## organosilica glass (SiCOH) with Si:CH3 = 3:1 (model composition Si30C10O55H30), one HCl molecule, most stable site in a single supercell, center 2.58 Å from the nearest unperturbed host atom, shortest guest–host distance d(H–O) = 1.78 Å
rev-vdW-DF2 on r²SCAN+rVV10 geometries results
remark: not checked against measurements; the glass is a bond-switching model
solution energy (from the free gas, negative if bound): -0.42 eV

## TaC [Fm-3m], interstitial Ni atom (Ni_i)
DFT-r2SCAN results
remark: not checked against measurements
solution energy (against bulk Ni): 4.57 eV

## an extra Li atom in amorphous SiO2 of low density, charge +1, Fermi level at mid-gap, mean over cells' lowest sites
DD-PBE0 on r²SCAN geometries results
remark: not checked against measurements; the glass is a bond-switching model
solution energy (against a free Li atom): -3.94 eV

## Mo interstitial in a-SiO2, charge state +1, EF at midgap, averaged over the lowest-energy site of each cell
PBEsol on r²SCAN geometries results
remark: not checked against measurements; a learned potential made the glass; this method may prefer other sites
solution energy (against bulk Mo): 5.17 eV
solution energy (against a free Mo atom): -1.94 eV

## TiSi2 [Fddd], interstitial Ni atom (Ni_i)
RPBE on r²SCAN geometries results
remark: not checked against measurements
solution energy (against bulk Ni): 0.51 eV

## Al2Au [Fm-3m], one F atom captured by the Al monovacancy, F coordinated by 1 Al, vacancy formation energy included, F referenced to gas-phase F2 and removed Al to elemental Al
RPBE on rescaled r²SCAN geometries results
remark: not checked against measurements; it has a very soft mode at the vacancy, so its vibrations are rough
solution energy (with zero-point energy from r2SCAN): -0.79 eV

## Al2Pt [Fm-3m], interstitial C atom (C_i), most favorable site, C coordination: 1 Pt + 4 Al, host Pt off-lattice, referenced to CH4 with H2 as product
DFT-r2SCAN results
remark: not checked against measurements; a lower, broken-up form of the interstitial isn't counted
solution energy (without zero-point energy): 4.07 eV
solution energy (with zero-point energy): 3.51 eV

## NiSi [Pnma], interstitial Ge atom (Ge_i)
DFT-r2SCAN results
remark: not checked against measurements; it pushes an atom of Si off its site
solution energy (against bulk Ge): 3.53 eV

## Ir interstitial in a-Si3N4, q = 0, ensemble mean over amorphous models, lowest-energy site in each
DFT-r2SCAN results
remark: not checked against measurements; a learned potential made the glass; the guest binds to a flaw of the glass in some cells; the glass settled further in some cells
solution energy (against bulk Ir): 2.33 eV
solution energy (against a free Ir atom): -4.78 eV

## WSi2 [I4/mmm], substitutional Al impurity at the Si site (AlSi), element-rich limits at μi = μi(pure element) or where a vacancy formation energy reaches zero, other compounds neglected
RPBE on r²SCAN geometries results
remark: not checked against measurements; may not be converged with the cell's size
solution energy (W-rich, Al from bulk Al): -0.52 eV
solution energy (Si-rich, Al from bulk Al): -0.07 eV

## Ti interstitial in a-TaC, seeded in the largest open-volume sites and relaxed, site-averaged
PBEsol on r²SCAN geometries results
remark: not checked against measurements; a learned potential made the glass; the glass settled further at some sites
solution energy (against bulk Ti): -2.57 eV

## CoSi2 [Fm-3m], substitutional Sn impurity at the Si site (SnSi), element-rich limits at μi = μi(pure element) or where a vacancy formation energy reaches zero, other compounds neglected
DFT-r2SCAN results
remark: not checked against measurements
solution energy (Co-rich, Sn from bulk Sn): 1.12 eV
solution energy (Si-rich, Sn from bulk Sn): 1.73 eV

## Mo2N [I41/amd], Ni on N's site
PBEsol on r²SCAN geometries results
remark: not checked against measurements; the host's order may not be its lowest; the perfect host can distort, which makes this less sure
solution energy (against bulk Ni and N2): 4.12 eV

## AlRu [Pm-3m], substitutional Sn impurity at the Ru site (SnRu)
DFT-r2SCAN results
remark: not checked against measurements; may not be converged with the cell's size
solution energy (against bulk Sn and bulk Ru): 1.03 eV

## Co interstitial in a-HfO2, charge state -1, EF at midgap, averaged over the lowest-energy site of each cell
DFT-r2SCAN results
remark: not checked against measurements; a learned potential made the glass; the glass settled further in some cells
solution energy (against bulk Co): 3.39 eV
solution energy (against a free Co atom): -1.23 eV

## interstitial Ru atom in a-SiO2 with an OH:Si ratio of 1:6, q = 0, ensemble mean over amorphous models, lowest-energy site in each
r²SCAN+rVV10 on r²SCAN geometries results
remark: not checked against measurements; the glass is a bond-switching model
solution energy (against bulk Ru): 4.16 eV
solution energy (against a free Ru atom): -2.51 eV

## Zn interstitial in a-Al2O3, q = 0, ensemble mean over amorphous models, lowest-energy site in each
DFT-r2SCAN results
remark: not checked against measurements; a learned potential made the glass
solution energy (against bulk Zn): 1.87 eV
solution energy (against a free Zn atom): 0.39 eV

## Al3Sc [Pm-3m], C trapped at a vacancy of Al, C next to 3 Al and 2 Sc, including the vacancy's formation, C taken from CH4 with release of H2, removed Al referred to the pure element
PBEsol on rescaled r²SCAN geometries results
remark: not checked against measurements
solution energy (without zero-point energy): 3.88 eV
solution energy (with zero-point energy from r2SCAN): 3.34 eV

## AlTiN2 [I41/amd], substitutional Co impurity at the Al site (CoAl), ordered phase of the alloy
optB86b-vdW on r²SCAN geometries results
remark: not checked against measurements
solution energy (against bulk Co and bulk Al): 2.49 eV

## SiO2 with an amorphous structure, one NH3 molecule, most stable site in a single supercell, center 2.28 Å from the nearest unperturbed host atom, shortest guest–host distance d(N–Si) = 2.03 Å
PBE0-D3(BJ) on r²SCAN+rVV10 geometries results
remark: not checked against measurements; a learned potential made the glass
solution energy (from the free gas, negative if bound): -0.74 eV

## TiO2 with an amorphous structure, one Ar atom, most stable site in a single supercell, center 2.3 Å from the nearest unperturbed host atom, shortest guest–host distance d(Ar–O) = 2.58 Å
PBE0-D3(BJ) on r²SCAN+rVV10 geometries results
remark: not checked against measurements; a learned potential made the glass
solution energy (from the free gas, negative if bound): 1.28 eV

## hydrogen-free a-SiOC containing 9 at.% carbon (Si42C10O64 cell), one He atom, at one cell's lowest site, centred 2.97 Å from the nearest atom of the undisturbed glass, closest contacts He to O 2.98 Å and He to O 2.98 Å
r²SCAN+rVV10 results
remark: not checked against measurements; the glass is a bond-switching model
solution energy (from the free gas, negative if bound): -0.04 eV
zero-point correction to the solution energy: 0.01 eV

## Al interstitial in a-CaMgSi2O6, charge state +2, EF at midgap, averaged over the lowest-energy site of each cell
r²SCAN+rVV10 on r²SCAN geometries results
remark: not checked against measurements; a learned potential made the glass; charge or spin leaves the guest in some cells
solution energy (against bulk Al): -1.02 eV
solution energy (against a free Al atom): -4.76 eV

## HfAl2O5 with an amorphous structure, one H2O molecule, most stable site in a single supercell, center 1.98 Å from the nearest unperturbed host atom, shortest guest–host distance d(H–O) = 1.50 Å
r²SCAN+rVV10 results
remark: not checked against measurements; a learned potential made the glass; for the intact gas, which may also react with the glass
solution energy (from the free gas, negative if bound): -1.06 eV
zero-point correction to the solution energy: 0.12 eV